Relaxed structures from a DFT study of AlHCl adsorbed on Al/Cu-terminated η2-CuAl(001) (axes b < c < a)

They can include metastable forms and reference structures, such as a clean host or a free molecule. Learned potentials proposed many of the starting structures, and made any amorphous part.

A slab (Al61ClCu55H), relaxed in rev-vdW-DF2 with the first 80 atoms held:
118
Lattice="11.861 0 0 -5.7262 10.3872 0 0 0 27.5" pbc="T T F"
Al 3.222 1.439 6
Cu 5.719 1.651 6.026
Al -0.295 3.516 6
Cu 2.202 3.728 6.026
Al 8.048 5.594 6
Cu -1.315 5.806 6.026
Al 4.531 7.671 6
Cu 7.028 7.883 6.026
Al 1.013 9.749 6
Cu 3.511 9.961 6.026
Al 8.217 1.863 6.053
Al 4.699 3.94 6.053
Al 1.182 6.018 6.053
Al -2.335 8.095 6.053
Al 6.008 10.173 6.053
Cu 1.074 1.818 7.314
Cu 9.417 3.895 7.314
Cu 5.9 5.973 7.314
Cu 2.382 8.05 7.314
Cu -1.135 10.128 7.314
Cu 10.333 1.429 7.399
Cu 6.815 3.507 7.399
Cu 3.298 5.584 7.399
Cu -0.219 7.662 7.399
Cu -3.737 9.739 7.399
Al 5.745 1.694 8.638
Al 2.228 3.772 8.638
Al -1.29 5.849 8.638
Al 7.054 7.926 8.638
Al 3.536 10.004 8.638
Al 2.954 0.985 8.86
Al -0.563 3.063 8.86
Al 7.78 5.14 8.86
Al 4.263 7.217 8.86
Al 0.745 9.295 8.86
Al 0.163 0.276 9.083
Al 8.507 2.353 9.083
Al 4.989 4.431 9.083
Al 1.472 6.508 9.083
Al -2.046 8.586 9.083
Cu 7.436 0.541 10.321
Cu 3.919 2.618 10.321
Cu 0.401 4.696 10.321
Cu -3.116 6.773 10.321
Cu 5.227 8.851 10.321
Cu 4.834 0.152 10.406
Cu 1.317 2.229 10.406
Cu -2.201 4.307 10.406
Cu 6.143 6.384 10.406
Cu 2.625 8.462 10.406
Al 9.552 0.107 11.668
Cu 0.189 0.319 11.694
Al 2.686 0.531 11.72
Al 6.035 2.185 11.668
Cu 8.532 2.397 11.694
Al -0.832 2.608 11.72
Al 2.517 4.262 11.668
Cu 5.015 4.474 11.694
Al 7.512 4.686 11.72
Al -1 6.34 11.668
Cu 1.497 6.551 11.694
Al 3.995 6.763 11.72
Al -4.518 8.417 11.668
Cu -2.02 8.629 11.694
Al 0.477 8.841 11.72
Cu 7.404 0.486 12.982
Cu 3.886 2.564 12.982
Cu 0.369 4.641 12.982
Cu -3.148 6.718 12.982
Cu 5.195 8.796 12.982
Cu 4.802 0.097 13.067
Cu 1.284 2.175 13.067
Cu -2.233 4.252 13.067
Cu 6.111 6.33 13.067
Cu 2.593 8.407 13.067
Al 0.214 0.362 14.305
Al 8.557 2.44 14.305
Al 5.04 4.517 14.305
Al 1.523 6.595 14.305
Al -1.995 8.672 14.305
Al -1.25 5.915 14.526
Al 7.089 7.987 14.542
Al 3.575 10.071 14.526
Al 5.786 1.713 14.575
Al 2.223 3.816 14.576
Al -0.577 3.116 14.733
Al 7.808 5.187 14.744
Al 4.29 7.264 14.744
Al 0.798 9.309 14.733
Al 2.983 1.032 14.777
Cu 4.156 3.021 16.005
Cu 10.249 1.285 16.064
Cu 6.707 3.387 16.057
Cu 3.246 5.431 16.058
Cu -0.306 7.518 16.064
Cu -3.818 9.601 16.093
Cu 7.701 0.978 16.179
Cu 0.656 5.139 16.179
Cu -2.867 7.214 16.179
Cu 5.493 9.281 16.179
Al 0.6 1.026 17.122
Al 8.905 3.059 17.125
Al 1.897 7.199 17.125
Al -1.601 9.329 17.122
Cu -0.487 3.22 17.228
Cu 7.85 5.282 17.242
Cu 4.353 7.347 17.242
Cu 0.845 9.438 17.228
Cu 3.067 1.176 17.292
Al -1.532 5.457 17.299
Al 6.791 7.482 17.296
Al 3.31 9.603 17.3
Al 5.332 5.012 17.417
Al 5.604 1.345 17.459
Al 1.988 3.481 17.462
H 4.923 4.312 18.95
Al 4.034 2.82 19.027
Cl 3.845 2.496 21.13

A slab (Al61ClCu55H), relaxed in rev-vdW-DF2 with the first 80 atoms held:
118
Lattice="11.861 0 0 -5.7262 10.3872 0 0 0 27.5" pbc="T T F"
Al 3.222 1.439 6
Cu 5.719 1.651 6.026
Al -0.295 3.516 6
Cu 2.202 3.728 6.026
Al 8.048 5.594 6
Cu -1.315 5.806 6.026
Al 4.531 7.671 6
Cu 7.028 7.883 6.026
Al 1.013 9.749 6
Cu 3.511 9.961 6.026
Al 8.217 1.863 6.053
Al 4.699 3.94 6.053
Al 1.182 6.018 6.053
Al -2.335 8.095 6.053
Al 6.008 10.173 6.053
Cu 1.074 1.818 7.314
Cu 9.417 3.895 7.314
Cu 5.9 5.973 7.314
Cu 2.382 8.05 7.314
Cu -1.135 10.128 7.314
Cu 10.333 1.429 7.399
Cu 6.815 3.507 7.399
Cu 3.298 5.584 7.399
Cu -0.219 7.662 7.399
Cu -3.737 9.739 7.399
Al 5.745 1.694 8.638
Al 2.228 3.772 8.638
Al -1.29 5.849 8.638
Al 7.054 7.926 8.638
Al 3.536 10.004 8.638
Al 2.954 0.985 8.86
Al -0.563 3.063 8.86
Al 7.78 5.14 8.86
Al 4.263 7.217 8.86
Al 0.745 9.295 8.86
Al 0.163 0.276 9.083
Al 8.507 2.353 9.083
Al 4.989 4.431 9.083
Al 1.472 6.508 9.083
Al -2.046 8.586 9.083
Cu 7.436 0.541 10.321
Cu 3.919 2.618 10.321
Cu 0.401 4.696 10.321
Cu -3.116 6.773 10.321
Cu 5.227 8.851 10.321
Cu 4.834 0.152 10.406
Cu 1.317 2.229 10.406
Cu -2.201 4.307 10.406
Cu 6.143 6.384 10.406
Cu 2.625 8.462 10.406
Al 9.552 0.107 11.668
Cu 0.189 0.319 11.694
Al 2.686 0.531 11.72
Al 6.035 2.185 11.668
Cu 8.532 2.397 11.694
Al -0.832 2.608 11.72
Al 2.517 4.262 11.668
Cu 5.015 4.474 11.694
Al 7.512 4.686 11.72
Al -1 6.34 11.668
Cu 1.497 6.551 11.694
Al 3.995 6.763 11.72
Al -4.518 8.417 11.668
Cu -2.02 8.629 11.694
Al 0.477 8.841 11.72
Cu 7.404 0.486 12.982
Cu 3.886 2.564 12.982
Cu 0.369 4.641 12.982
Cu -3.148 6.718 12.982
Cu 5.195 8.796 12.982
Cu 4.802 0.097 13.067
Cu 1.284 2.175 13.067
Cu -2.233 4.252 13.067
Cu 6.111 6.33 13.067
Cu 2.593 8.407 13.067
Al 0.214 0.362 14.305
Al 8.557 2.44 14.305
Al 5.04 4.517 14.305
Al 1.523 6.595 14.305
Al -1.995 8.672 14.305
Al 5.782 1.762 14.518
Al 2.265 3.838 14.525
Al -1.247 5.913 14.546
Al 7.09 7.989 14.535
Al 3.567 10.065 14.532
Al 2.988 1.035 14.74
Al -0.522 3.089 14.733
Al 7.786 5.186 14.732
Al 4.288 7.259 14.734
Al 0.751 9.345 14.773
Cu 10.237 1.285 16.065
Cu 6.732 3.356 16.065
Cu 0.643 5.12 16.14
Cu 3.202 5.453 16.071
Cu -0.283 7.498 16.116
Cu -3.813 9.606 16.054
Cu 7.68 0.96 16.178
Cu 4.168 3.06 16.156
Cu -2.846 7.202 16.15
Cu 5.49 9.287 16.174
Al 0.581 0.992 17.108
Al 8.926 3.068 17.141
Al 5.409 5.14 17.111
Cu 3.021 1.171 17.24
Cu -0.477 3.204 17.227
Cu 7.862 5.288 17.218
Cu 4.38 7.365 17.226
Al 5.475 1.261 17.257
Al 1.99 3.418 17.324
Al 6.857 7.542 17.318
Cu 0.81 9.414 17.289
Al 3.27 9.557 17.274
Al -1.515 5.457 17.414
Al 1.915 7.111 17.36
Al -1.755 9.298 17.378
Al -0.478 7.675 18.856
H -1.265 6.156 18.991
Cl 1.47 6.75 19.71

A slab (Al61ClCu55H), relaxed in rev-vdW-DF2 with the first 80 atoms held:
118
Lattice="11.861 0 0 -5.7262 10.3872 0 0 0 27.5" pbc="T T F"
Al 3.222 1.439 6
Cu 5.719 1.651 6.026
Al -0.295 3.516 6
Cu 2.202 3.728 6.026
Al 8.048 5.594 6
Cu -1.315 5.806 6.026
Al 4.531 7.671 6
Cu 7.028 7.883 6.026
Al 1.013 9.749 6
Cu 3.511 9.961 6.026
Al 8.217 1.863 6.053
Al 4.699 3.94 6.053
Al 1.182 6.018 6.053
Al -2.335 8.095 6.053
Al 6.008 10.173 6.053
Cu 1.074 1.818 7.314
Cu 9.417 3.895 7.314
Cu 5.9 5.973 7.314
Cu 2.382 8.05 7.314
Cu -1.135 10.128 7.314
Cu 10.333 1.429 7.399
Cu 6.815 3.507 7.399
Cu 3.298 5.584 7.399
Cu -0.219 7.662 7.399
Cu -3.737 9.739 7.399
Al 5.745 1.694 8.638
Al 2.228 3.772 8.638
Al -1.29 5.849 8.638
Al 7.054 7.926 8.638
Al 3.536 10.004 8.638
Al 2.954 0.985 8.86
Al -0.563 3.063 8.86
Al 7.78 5.14 8.86
Al 4.263 7.217 8.86
Al 0.745 9.295 8.86
Al 0.163 0.276 9.083
Al 8.507 2.353 9.083
Al 4.989 4.431 9.083
Al 1.472 6.508 9.083
Al -2.046 8.586 9.083
Cu 7.436 0.541 10.321
Cu 3.919 2.618 10.321
Cu 0.401 4.696 10.321
Cu -3.116 6.773 10.321
Cu 5.227 8.851 10.321
Cu 4.834 0.152 10.406
Cu 1.317 2.229 10.406
Cu -2.201 4.307 10.406
Cu 6.143 6.384 10.406
Cu 2.625 8.462 10.406
Al 9.552 0.107 11.668
Cu 0.189 0.319 11.694
Al 2.686 0.531 11.72
Al 6.035 2.185 11.668
Cu 8.532 2.397 11.694
Al -0.832 2.608 11.72
Al 2.517 4.262 11.668
Cu 5.015 4.474 11.694
Al 7.512 4.686 11.72
Al -1 6.34 11.668
Cu 1.497 6.551 11.694
Al 3.995 6.763 11.72
Al -4.518 8.417 11.668
Cu -2.02 8.629 11.694
Al 0.477 8.841 11.72
Cu 7.404 0.486 12.982
Cu 3.886 2.564 12.982
Cu 0.369 4.641 12.982
Cu -3.148 6.718 12.982
Cu 5.195 8.796 12.982
Cu 4.802 0.097 13.067
Cu 1.284 2.175 13.067
Cu -2.233 4.252 13.067
Cu 6.111 6.33 13.067
Cu 2.593 8.407 13.067
Al 0.214 0.362 14.305
Al 8.557 2.44 14.305
Al 5.04 4.517 14.305
Al 1.523 6.595 14.305
Al -1.995 8.672 14.305
Al 5.783 1.763 14.527
Al -1.249 5.916 14.529
Al 7.095 7.987 14.518
Al 3.564 10.062 14.528
Al 2.25 3.8 14.609
Al 3.003 0.996 14.727
Al -0.571 3.11 14.731
Al 7.81 5.183 14.743
Al 4.287 7.256 14.727
Al 0.767 9.344 14.746
Cu 10.237 1.276 16.061
Cu 4.159 3.045 16.145
Cu 6.713 3.381 16.081
Cu 0.664 5.109 16.134
Cu 3.23 5.459 16.115
Cu -0.279 7.512 16.079
Cu -3.826 9.582 16.059
Cu 7.682 0.982 16.157
Cu -2.846 7.202 16.158
Cu 5.473 9.274 16.157
Al 0.565 0.957 17.136
Al 8.912 3.06 17.118
Al -1.623 9.282 17.118
Cu 3.044 1.098 17.216
Cu -0.507 3.196 17.218
Cu 7.904 5.294 17.241
Cu 4.343 7.362 17.221
Al 5.503 1.338 17.323
Al 5.457 5.1 17.327
Al -1.486 5.462 17.315
Al 6.811 7.507 17.267
Cu 0.818 9.483 17.25
Al 3.282 9.592 17.288
Al 1.818 7.25 17.352
Al 1.946 3.284 17.486
Al 2.923 5.22 18.681
H 1.866 6.52 19.04
Cl 4.88 4.951 19.782

A slab (Al61ClCu55H), relaxed in rev-vdW-DF2 with the first 80 atoms held:
118
Lattice="11.861 0 0 -5.7262 10.3872 0 0 0 27.5" pbc="T T F"
Al 3.222 1.439 6
Cu 5.719 1.651 6.026
Al -0.295 3.516 6
Cu 2.202 3.728 6.026
Al 8.048 5.594 6
Cu -1.315 5.806 6.026
Al 4.531 7.671 6
Cu 7.028 7.883 6.026
Al 1.013 9.749 6
Cu 3.511 9.961 6.026
Al 8.217 1.863 6.053
Al 4.699 3.94 6.053
Al 1.182 6.018 6.053
Al -2.335 8.095 6.053
Al 6.008 10.173 6.053
Cu 1.074 1.818 7.314
Cu 9.417 3.895 7.314
Cu 5.9 5.973 7.314
Cu 2.382 8.05 7.314
Cu -1.135 10.128 7.314
Cu 10.333 1.429 7.399
Cu 6.815 3.507 7.399
Cu 3.298 5.584 7.399
Cu -0.219 7.662 7.399
Cu -3.737 9.739 7.399
Al 5.745 1.694 8.638
Al 2.228 3.772 8.638
Al -1.29 5.849 8.638
Al 7.054 7.926 8.638
Al 3.536 10.004 8.638
Al 2.954 0.985 8.86
Al -0.563 3.063 8.86
Al 7.78 5.14 8.86
Al 4.263 7.217 8.86
Al 0.745 9.295 8.86
Al 0.163 0.276 9.083
Al 8.507 2.353 9.083
Al 4.989 4.431 9.083
Al 1.472 6.508 9.083
Al -2.046 8.586 9.083
Cu 7.436 0.541 10.321
Cu 3.919 2.618 10.321
Cu 0.401 4.696 10.321
Cu -3.116 6.773 10.321
Cu 5.227 8.851 10.321
Cu 4.834 0.152 10.406
Cu 1.317 2.229 10.406
Cu -2.201 4.307 10.406
Cu 6.143 6.384 10.406
Cu 2.625 8.462 10.406
Al 9.552 0.107 11.668
Cu 0.189 0.319 11.694
Al 2.686 0.531 11.72
Al 6.035 2.185 11.668
Cu 8.532 2.397 11.694
Al -0.832 2.608 11.72
Al 2.517 4.262 11.668
Cu 5.015 4.474 11.694
Al 7.512 4.686 11.72
Al -1 6.34 11.668
Cu 1.497 6.551 11.694
Al 3.995 6.763 11.72
Al -4.518 8.417 11.668
Cu -2.02 8.629 11.694
Al 0.477 8.841 11.72
Cu 7.404 0.486 12.982
Cu 3.886 2.564 12.982
Cu 0.369 4.641 12.982
Cu -3.148 6.718 12.982
Cu 5.195 8.796 12.982
Cu 4.802 0.097 13.067
Cu 1.284 2.175 13.067
Cu -2.233 4.252 13.067
Cu 6.111 6.33 13.067
Cu 2.593 8.407 13.067
Al 0.214 0.362 14.305
Al 8.557 2.44 14.305
Al 5.04 4.517 14.305
Al 1.523 6.595 14.305
Al -1.995 8.672 14.305
Al 5.787 1.762 14.525
Al 2.264 3.825 14.541
Al -1.274 5.916 14.54
Al 7.093 7.994 14.521
Al 3.573 10.069 14.538
Al 2.994 1.018 14.744
Al 7.773 5.189 14.731
Al 4.29 7.272 14.739
Al -0.52 3.088 14.754
Al 0.779 9.341 14.756
Cu 3.199 5.474 16.016
Cu 10.251 1.297 16.086
Cu 6.733 3.356 16.068
Cu 0.614 5.105 16.06
Cu -0.261 7.497 16.051
Cu -3.824 9.596 16.064
Cu 7.704 0.968 16.193
Cu 4.171 3.053 16.183
Cu -2.862 7.203 16.168
Cu 5.475 9.287 16.174
Al 0.588 0.996 17.126
Al 5.371 5.127 17.123
Al -1.622 9.257 17.12
Cu 3.049 1.122 17.246
Al 8.939 3.087 17.152
Cu 7.833 5.291 17.225
Cu 4.336 7.351 17.236
Al 5.516 1.277 17.288
Cu -0.453 3.244 17.291
Al 2.014 3.393 17.331
Al 6.815 7.534 17.297
Cu 0.834 9.405 17.257
Al 3.267 9.537 17.278
Al -1.569 5.511 17.428
Al 1.834 7.051 17.548
Al 0.674 5.245 19.014
H -0.945 5.945 18.963
Cl 0.727 4.369 20.971
